| Crystal | Case | Method | Remark | Result |
|---|---|---|---|---|
| Sn2GeS2Se4 | neutral V_S center (next to 2 Ge and 1 Sn) in a sheet, 27-atom cell | PBEsol | - | height between the outermost atoms 3.558 Å; mean outward shift of the defect site's first shell of neighbours 0.207 Å; largest shift of a host atom 0.400 Å |
| SnBa2O4 | (001) film, about 13 Å thick | LDA | doubtful | height between the outermost atoms 10.62 Å |
| SnZrTe4 | neutral V_Sn center in a sheet, 36-atom cell | PBE | - | height between the outermost atoms 4.285 Å; mean outward shift of the defect site's first shell of neighbours -0.076 Å; largest shift of a host atom 1.119 Å |
| WTe2 | In_W center in a sheet, 8.33% In | PBE | - | height between the outermost atoms 3.707 Å; mean distance from the doped site to its 6 nearest neighbours 2.960 Å; change in area per atom 3.081 % |
| SbNbSe4 | Pb_Sb center in a sheet, under +3% of biaxial strain in its plane, 16.7% Pb | PBE | - | height between the outermost atoms 3.264 Å; mean distance from the doped site to its 6 nearest neighbours 3.002 Å; change in area per atom 0.000 % |
| ordered GeS0.5Se0.5 | Al_Ge center (next to 2 S and 1 Se) in a sheet, 12.5% Al | PBEsol | - | height between the outermost atoms 2.907 Å; mean distance from the doped site to its 3 nearest neighbours 2.415 Å; change in area per atom -0.736 % |
| HfWSTe3 | Ta_Hf center in a sheet, 16.7% Ta | PBEsol | - | height between the outermost atoms 3.856 Å; mean distance from the doped site to its 2 nearest neighbours 2.398 Å; change in area per atom -0.390 % |
| ZrTiPTe2 | neutral V_Te center (next to 2 Ti and 1 Zr) in a sheet, 20-atom cell | PBE | - | height between the outermost atoms 6.577 Å; mean outward shift of the defect site's first shell of neighbours 0.127 Å; largest shift of a host atom 0.162 Å |
| In2Al2Se3Te3 | neutral Te-on-Se antisite (next to 1 Al and 2 In) in a sheet, 20-atom cell | PBE | - | height between the outermost atoms 7.108 Å; mean outward shift of the defect site's first shell of neighbours 0.072 Å; largest shift of a host atom 0.181 Å |
| TaSe2 | Cl_Se center in a sheet, 12.5% Cl | PBEsol | - | height between the outermost atoms 3.403 Å; mean distance from the doped site to its 3 nearest neighbours 2.567 Å; change in area per atom -1.394 % |
| GeSe | Al_Ge center in a sheet, 12.5% Al | PBEsol | - | height between the outermost atoms 2.892 Å; mean distance from the doped site to its 3 nearest neighbours 2.551 Å; change in area per atom -2.458 % |
| HfTiS2Se2 | Br substituting for S in a sheet, under -1.6% of biaxial strain in its plane, 12.5% Br | PBEsol | - | height between the outermost atoms 3.292 Å; mean distance from the doped site to its 3 nearest neighbours 2.728 Å; change in area per atom 0.000 % |
| BiSbSeTe2 | neutral V_Te center (next to 1 Bi and 2 Sb) in a sheet, 20-atom cell | PBEsol | - | height between the outermost atoms 7.068 Å; mean outward shift of the defect site's first shell of neighbours -0.083 Å; largest shift of a host atom 0.182 Å |
| TaS2 | neutral S_Ta center in a sheet, 36-atom cell | PBEsol | - | height between the outermost atoms 3.358 Å; mean outward shift of the defect site's first shell of neighbours 0.105 Å; largest shift of a host atom 0.239 Å |
| Zr2TiSe6 | neutral Ti vacancy in a sheet, 36-atom cell | PBE | - | height between the outermost atoms 3.165 Å; mean outward shift of the defect site's first shell of neighbours 0.145 Å; largest shift of a host atom 0.177 Å |
| SnSSe | neutral V_Sn center in a sheet, under +2.4% of biaxial strain in its plane, 36-atom cell | PBEsol | - | height between the outermost atoms 4.567 Å; mean outward shift of the defect site's first shell of neighbours -0.148 Å; largest shift of a host atom 2.475 Å |
| PbFI | neutral V_I center in a sheet, under +1.5% of biaxial strain in its plane, 24-atom cell | PBE | - | height between the outermost atoms 6.136 Å; mean outward shift of the defect site's first shell of neighbours 0.011 Å; largest shift of a host atom 0.158 Å |
| ZrHf2Se6 | Ta_Hf center in a sheet, 25% Ta | PBEsol | - | height between the outermost atoms 3.228 Å; mean distance from the doped site to its 6 nearest neighbours 2.595 Å; change in area per atom -2.862 % |
| La2C2IBr | neutral V_La center (5-fold site) in a sheet, 24-atom cell | PBEsol | - | height between the outermost atoms 7.216 Å; mean outward shift of the defect site's first shell of neighbours 0.195 Å; largest shift of a host atom 0.300 Å |
| InSbSe3 | P_Se center (next to 3 Sb) in a sheet, 8.33% P | PBE | - | height between the outermost atoms 6.729 Å; mean distance from the doped site to its 3 nearest neighbours 2.641 Å; change in area per atom -1.817 % |
| NaOH | P_O center in a sheet, 25% P | r2SCAN | - | height between the outermost atoms 4.842 Å; mean distance from the doped site to its nearest neighbour 1.413 Å; change in area per atom 8.346 % |
| PtSSe | neutral V_Se center in a sheet, 36-atom cell | PBEsol | - | height between the outermost atoms 2.602 Å; mean outward shift of the defect site's first shell of neighbours -0.045 Å; largest shift of a host atom 0.134 Å |
| Sb2Te3 | As substituting for Te (6-fold site) in a sheet, under -2% of biaxial strain in its plane, 16.7% As | PBE | - | height between the outermost atoms 7.380 Å; mean distance from the doped site to its 6 nearest neighbours 2.995 Å; change in area per atom 0.000 % |
| Sn3SSe3Te2 | As_Se center (site 3 of 3) in a sheet, 16.7% As | r2SCAN | - | height between the outermost atoms 3.527 Å; mean distance from the doped site to its 3 nearest neighbours 2.693 Å; change in area per atom -1.894 % |
| TiSe2 | Sb_Ti center in a sheet, under +3% of biaxial strain in its plane, 14.3% Sb | PBEsol | - | height between the outermost atoms 3.116 Å; mean distance from the doped site to its 6 nearest neighbours 2.741 Å; change in area per atom 0.000 % |
| ZrPt2Se3Te3 | Sb substituting for Se (next to 2 Pt and 1 Zr) in a sheet, 11.1% Sb | r2SCAN | - | height between the outermost atoms 3.581 Å; mean distance from the doped site to its 3 nearest neighbours 2.786 Å; change in area per atom -1.054 % |
| SiTe2 | In_Si center in a sheet, 14.3% In | PBE | - | height between the outermost atoms 3.393 Å; mean distance from the doped site to its 6 nearest neighbours 2.951 Å; change in area per atom 1.820 % |
| Bi3SbTe6 | neutral Bi_Te center (site 2 of 6) in a sheet, 20-atom cell | PBEsol | - | height between the outermost atoms 7.604 Å; mean outward shift of the defect site's first shell of neighbours -0.055 Å; largest shift of a host atom 0.086 Å |
| TaAsBr | neutral V_Ta center in a sheet, 36-atom cell | PBE | - | height between the outermost atoms 3.520 Å; mean outward shift of the defect site's first shell of neighbours -0.001 Å; largest shift of a host atom 0.160 Å |
| AlPN2 | Ge_Al center in a sheet, 25% Ge | PBE | - | height between the outermost atoms 3.724 Å; mean distance from the doped site to its 3 nearest neighbours 1.915 Å; change in area per atom 1.893 % |
| HfSe2 | neutral V_Se center in a sheet, 36-atom cell | PBEsol | - | height between the outermost atoms 3.368 Å; mean outward shift of the defect site's first shell of neighbours 0.389 Å; largest shift of a host atom 0.390 Å |
| HfO2 | neutral V_Hf center in a sheet, 36-atom cell | PBE | - | height between the outermost atoms 2.112 Å; mean outward shift of the defect site's first shell of neighbours 0.208 Å; largest shift of a host atom 0.209 Å |